{"compound": "1T-HfS2", "space_group": "No. 164", "method": "HSE06@PBE", "theoretical band gap [eV]": 1.7, "lab value": "band gap = 1.96 eV (n-type)"}
{"compound": "YScAlN3", "space_group": "No. 44", "method": "HSE06", "theoretical band gap [eV]": 1.6}